## fluorinated monoclinic ZrO2(001), with 7.5 bridging F per nm², recoil ejection of ZrF from the surface, kick along the outward normal to the group ZrF as a whole with ligands that it shared with its neighbours, which has 4 Zr-O, 1 Zr-F and 1 F-Zr bonds to the surface and whose Zr lies 1.14 Å below the highest atom, 1.07 nm² cell at 0 K
r²SCAN results
pre-recoil average Bader net charge of the fluorine atoms bonded to it: -0.77 e
pre-recoil average Bader net charge of the oxygen atoms bonded to it: -1.29 e
pre-recoil average Bader net charge of the zirconium atoms bonded to it: 2.69 e